DFT results

With r²SCAN, we obtain for GaAs with an a-Sc0.9Al0.1O1.5 overlayer (remark: a learned potential made the glass; this method failed its lab check) a mass density of the insulator of 3.614 g/cc and an electronic dielectric constant of the gate insulator of 4.056. Calculations on Ge with an a-Al0.9Sc0.1O1.5 overlayer with r²SCAN (remark: a learned potential made the glass; this method failed its lab check) yield a mass density of the insulator of 3.151 g/cc and an electronic dielectric constant of the gate insulator of 2.894. With r²SCAN, we obtain for GaSb with an a-Ti0.7Ta0.3O1.56N0.39 overlayer (remark: a learned potential made the glass; this method failed its lab check) a mass density of the insulator of 4.847 g/cc and an electronic dielectric constant of the gate insulator of 5.199. Calculations on GaN with an a-Ca0.9La0.1O1.05 overlayer with r²SCAN (remark: a learned potential made the glass) yield a mass density of the insulator of 3.444 g/cc and an electronic dielectric constant of the gate insulator of 3.484. Calculations on GaN with an a-Ti0.8Sc0.2O1.9 overlayer with r²SCAN (remark: a learned potential made the glass) yield a mass density of the insulator of 3.449 g/cc and an electronic dielectric constant of the gate insulator of 4.668. Calculations on amorphous Al0.8Be0.2O1.4 on GaN with r²SCAN (remark: a learned potential made the glass) yield a mass density of the insulator of 2.856 g/cc and an electronic dielectric constant of the gate insulator of 2.664. Calculations on WS2 monolayer with an a-Al0.7Nb0.3O1.8 overlayer with r²SCAN (remark: a learned potential made the glass; this method failed its lab check) yield a mass density of the insulator of 3.362 g/cc and an electronic dielectric constant of the gate insulator of 3.110. Calculations on GaN with an a-Ca0.9Pr0.1O1.05 overlayer with r²SCAN (remark: a learned potential made the glass) yield a mass density of the insulator of 3.414 g/cc and an electronic dielectric constant of the gate insulator of 3.483. With r²SCAN, we obtain for SiGe with an a-Al2Sr2O5 overlayer (remark: a learned potential made the glass; this method failed its lab check) a mass density of the insulator of 3.651 g/cc and an electronic dielectric constant of the gate insulator of 2.819. Calculations on 4H-SiC with an a-Al0.7Mg0.3O1.35 overlayer with r²SCAN (remark: a learned potential made the glass) yield a mass density of the insulator of 2.900 g/cc and an electronic dielectric constant of the gate insulator of 2.679. With r²SCAN, we obtain for amorphous Ti0.7Al0.3O1.85 on SiGe3 (remark: a learned potential made the glass; this method failed its lab check) a mass density of the insulator of 3.023 g/cc and an electronic dielectric constant of the gate insulator of 3.773. Calculations on amorphous Al0.8La0.2O0.91N0.39 on InP with r²SCAN (remark: a learned potential made the glass; this method failed its lab check) yield a mass density of the insulator of 3.829 g/cc and an electronic dielectric constant of the gate insulator of 3.530. Calculations on Ge with an a-Ti0.9Sc0.1O1.95 overlayer with r²SCAN (remark: a learned potential made the glass; this method failed its lab check) yield a mass density of the insulator of 3.324 g/cc and an electronic dielectric constant of the gate insulator of 4.482. Calculations on amorphous Al0.9Si0.1O1.55 on GaAs with r²SCAN (remark: a learned potential made the glass; this method failed its lab check) yield a mass density of the insulator of 2.859 g/cc and an electronic dielectric constant of the gate insulator of 2.587. With r²SCAN, we obtain for GaP with an a-Sc2O3 overlayer (remark: a learned potential made the glass; this method failed its lab check) a mass density of the insulator of 3.718 g/cc and an electronic dielectric constant of the gate insulator of 4.258. Calculations on 4H-SiC with an a-Ti0.9B0.1O1.19N0.51 overlayer with r²SCAN (remark: a learned potential made the glass) yield a mass density of the insulator of 3.442 g/cc and an electronic dielectric constant of the gate insulator of 5.868. Calculations on amorphous Sc1O0.91N0.39 on GaN with r²SCAN (remark: a learned potential made the glass) yield a mass density of the insulator of 3.646 g/cc and an electronic dielectric constant of the gate insulator of 5.119. With r²SCAN, we obtain for GaN with an a-Al0.8Sm0.2O1.09N0.27 overlayer (remark: a learned potential made the glass) a mass density of the insulator of 4.091 g/cc and an electronic dielectric constant of the gate insulator of 3.310. With r²SCAN, we obtain for 4H-SiC with an a-Al0.8Nd0.2O1.5 overlayer (remark: a learned potential made the glass) a mass density of the insulator of 3.902 g/cc and an electronic dielectric constant of the gate insulator of 2.962. Calculations on Si3Ge with an a-Ti0.8Zr0.2O2 overlayer with r²SCAN (remark: a learned potential made the glass; this method failed its lab check) yield a mass density of the insulator of 3.674 g/cc and an electronic dielectric constant of the gate insulator of 4.590. Calculations on GaN with an a-Al0.7Sc0.3O1.29N0.14 overlayer with r²SCAN (remark: a learned potential made the glass) yield a mass density of the insulator of 3.286 g/cc and an electronic dielectric constant of the gate insulator of 3.414. With r²SCAN, we obtain for amorphous Al0.9Y0.1O1.5 on monolayer MoS2 (remark: a learned potential made the glass; this method failed its lab check) a mass density of the insulator of 3.251 g/cc and an electronic dielectric constant of the gate insulator of 2.806. Calculations on InP with an a-Ti0.9P0.1O2.05 overlayer with r²SCAN (remark: a learned potential made the glass; this method failed its lab check) yield a mass density of the insulator of 2.857 g/cc and an electronic dielectric constant of the gate insulator of 3.856. Calculations on amorphous Sc0.9Ta0.1O1.37N0.15 on monolayer WSe2 with r²SCAN (remark: a learned potential made the glass; this method failed its lab check) yield a mass density of the insulator of 4.243 g/cc and an electronic dielectric constant of the gate insulator of 4.448. Calculations on GaN with an a-Nb0.7Al0.3O2.2 overlayer with r²SCAN (remark: a learned potential made the glass) yield a mass density of the insulator of 3.624 g/cc and an electronic dielectric constant of the gate insulator of 3.648. Calculations on amorphous Al2O3 on AlGaAs2 with r²SCAN (remark: a learned potential made the glass; this method failed its lab check) yield a mass density of the insulator of 3.015 g/cc and an electronic dielectric constant of the gate insulator of 2.713. Calculations on amorphous Al0.8B0.2O1.5 on monolayer MoS2 with r²SCAN (remark: a learned potential made the glass; this method failed its lab check) yield a mass density of the insulator of 2.588 g/cc and an electronic dielectric constant of the gate insulator of 2.469. Calculations on amorphous Sr0.6Ca0.4O1 on GaN with r²SCAN (remark: a learned potential made the glass) yield a mass density of the insulator of 3.808 g/cc and an electronic dielectric constant of the gate insulator of 3.336. With r²SCAN, we obtain for amorphous Ti0.9Ca0.1O1.9 on GaN (remark: a learned potential made the glass) a mass density of the insulator of 3.229 g/cc and an electronic dielectric constant of the gate insulator of 4.357. With r²SCAN, we obtain for amorphous Ba2Nb2O7 on GaN (remark: a learned potential made the glass) a mass density of the insulator of 4.522 g/cc and an electronic dielectric constant of the gate insulator of 3.285. Calculations on amorphous Al1O0.6N0.6 on InP with r²SCAN (remark: a learned potential made the glass; this method failed its lab check) yield a mass density of the insulator of 3.007 g/cc and an electronic dielectric constant of the gate insulator of 3.534. With r²SCAN, we obtain for amorphous Al0.8Si0.2O0.36N0.83 on GaN (remark: a learned potential made the glass) a mass density of the insulator of 3.029 g/cc and an electronic dielectric constant of the gate insulator of 3.804.